Calculated properties

r2SCAN gives TaNi2Zn (space group P4/mmm) a resistivity–mean free path product along the worst axis of 14.3 ×10⁻¹⁶ Ω m². r2SCAN predicts that CaScPt (space group P4/nmm) has a bulk modulus of 59 GPa. r2SCAN gives Zr<sub>2</sub>VMn<sub>3</sub> (space group P6<sub>3</sub>/mmc, No. 194) a Curie-Weiss temperature θ<sub>CW</sub> of -1600 K. r2SCAN gives Nb<sub>5</sub>Zn (space group P4/mmm, No. 123) an average Bader volume per Nb atom of 17.6 Å³ and an average Bader volume per Zn atom of 15.8 Å³. r2SCAN gives WMoRuRh (space group Pmmm, No. 47) a reflectivity for light of wavelength 450 nm of 62 %, a reflectivity for light of wavelength 550 nm of 63 %, a reflectivity for light of wavelength 633 nm of 65 % and a reflectivity for light of wavelength 650 nm of 65 %. r²SCAN+rVV10 gives TiTe<sub>5</sub> (space group Cm, No. 8) a K/G of 1.62, a longitudinal wave speed c<sub>L</sub> of 2.67 km/s, a speed of sound (transverse waves) of 1.55 km/s, an average elastic wave velocity v<sub>m</sub> of 1.72 km/s, a T<sub>Debye</sub> of 164 K and an amorphous limit of the lattice thermal conductivity of 0.33 W/(m·K). r2SCAN gives Na4Ag2BiAs (space group Amm2) a m<sub>e</sub>* of 0.32 m_0. r2SCAN predicts that SrPdSi2 (space group Cmcm) has a reflectivity for light of wavelength 450 nm of 35 %, a reflectivity for light of wavelength 550 nm of 39 %, a reflectivity for light of wavelength 633 nm of 49 % and a reflectivity for light of wavelength 650 nm of 50 %. r2SCAN predicts that VNi<sub>2</sub>Pd (space group I4/mmm, No. 139) has a formation enthalpy of -0.17 eV atom⁻¹. r²SCAN+U predicts that MnNpO<sub>4</sub> (space group Cmmm, No. 65) has an imaginary part of the dielectric constant due to interband transitions at 3 eV of 2.8 and an imaginary part of the dielectric constant due to interband transitions at 5 eV of 4.7. r2SCAN predicts that La4CoInBi (space group Cmcm) has a Bi 6p orbital occupancy per atom of 3.8 and a mean energy of the filled bismuth 6p states measured from the Fermi level of -2.15 eV. r2SCAN predicts that Ba2MgAg4Ga3 (space group P-4m2) has a main component V<sub>zz</sub> of the EFG tensor at Ba of -2.23 ×10²¹ V/m², an EFG asymmetry (Ba) of 0.27, a modulus of the barium nuclear quadrupole coupling e²Qq/h of 12.7 MHz, a max. NQR freq. (Ba) of 6.43 MHz, a main component V<sub>zz</sub> of the EFG tensor at Mg of 0.90 ×10²¹ V/m² and an EFG asymmetry (Mg) of 0.00. r2SCAN gives Nb<sub>3</sub>Pt<sub>4</sub>Al<sub>2</sub> (space group C2/m, No. 12) an elastic constant C<sub>11</sub> of 311 GPa, an elastic constant C<sub>12</sub> of 161 GPa, an elastic constant C<sub>13</sub> of 190 GPa, an elastic constant C<sub>22</sub> of 379 GPa, an elastic constant C<sub>23</sub> of 146 GPa and an elastic constant C<sub>33</sub> of 324 GPa. r2SCAN predicts that Nb<sub>3</sub>Si (space group I-4, No. 82) has a plasma frequency of 1.56 eV, a √⟨v_F²⟩ of 1.58 ×10⁵ m/s, a ρ<sub>0λ</sub> product of 35.1 ×10⁻¹⁶ Ω m², a lowest Drude plasma frequency of 1.32 eV, a largest principal value of ω<sub>p</sub> of 1.66 eV and a ρλ product along the best axis of 31.2 ×10⁻¹⁶ Ω m². r²SCAN+U+rVV10 gives KCu<sub>2</sub>TcBr<sub>8</sub> (space group P-1, No. 2) a distance between the nearest copper and bromine atoms of 2.36 Å, a distance between the nearest technetium and bromine atoms of 2.48 Å and a distance between the nearest potassium and bromine atoms of 3.22 Å. r2SCAN predicts that NbV3Mo2 (space group P4/mmm) has an unscreened free-carrier plasma energy ħω_p of 6.35 eV, a minimum Drude plasma frequency over polarization directions of 5.08 eV, a first (lowest) plasmon energy of 11.12 eV, a plasmonic quality factor −ε<sub>1</sub>/ε<sub>2</sub> at 633 nm of 0.06, a percentage of solar radiation absorbed by an opaque slab of 33 % and a luminous transmittance T<sub>lum</sub> for a 10 nm thin film of 15 %. r²SCAN+rVV10 gives Cs<sub>3</sub>Sr<sub>2</sub>NpSe<sub>6</sub> (space group C2/m, No. 12) an energy separation to the next valence band of the same spin of 0.09 eV. r²SCAN+rVV10 predicts that HgCd2In2Br6 (space group P2/m) has a reflectivity for light of wavelength 450 nm of 19 %, a reflectivity for light of wavelength 550 nm of 13 %, a reflectivity for light of wavelength 633 nm of 28 % and a reflectivity for light of wavelength 650 nm of 31 %. r2SCAN gives ordered MgAuSb<sub>0.5</sub>As<sub>0.5</sub> (space group Pm, No. 6) an As 4s orbital occupancy per atom of 1.9, a mean energy of the filled arsenic 4s states measured from the Fermi level of -11.67 eV, an As 4p orbital occupancy per atom of 4.2 and a mean energy of the filled arsenic 4p states measured from the Fermi level of -3.92 eV. r²SCAN+rVV10 gives RbTlHgBr<sub>4</sub> (space group P2<sub>1</sub>/m, No. 11) a mean atomic volume of 34.8 Å3/atom. r2SCAN gives ScMn<sub>5</sub>Al<sub>7</sub> (space group Imm2, No. 44) a magnetization M of 0.00 μB/atom. r²SCAN+rVV10 gives C<sub>12</sub>H<sub>16</sub>N<sub>6</sub>O<sub>20</sub>Zn (space group P-1, No. 2) a m<sub>e</sub>* of 7.30 m_0. r2SCAN gives Zn<sub>2</sub>Fe<sub>2</sub>OTe<sub>3</sub> (space group P-4m2, No. 115) a formation enthalpy of -0.35 eV atom⁻¹. r²SCAN+U gives Ba4Pu3O10 (space group C2/m) a magnetization M of 0.00 μB/atom.